Computed values

With r2SCAN+rVV10, we obtain for C11H13BrN2O2 in P21 a C 2p electron count per atom (filled states) of 2.7, a C 2p-band center vs. VBM (occupied states) of -5.17 eV, a H 1s electron count per atom (filled states) of 0.6, a H 1s-band center vs. VBM (occupied states) of -6.59 eV, an O 2p electron count per atom (filled states) of 4.6 and an O 2p-band center vs. VBM (occupied states) of -4.93 eV. With r2SCAN, we obtain for Rb3NpO4(OH)2·3H2O in C2/c an O 2p electron count per atom (filled states) of 4.8, an O 2p-band center vs. VBM (occupied states) of -2.47 eV, a H 1s electron count per atom (filled states) of 0.4 and a H 1s-band center vs. VBM (occupied states) of -6.55 eV.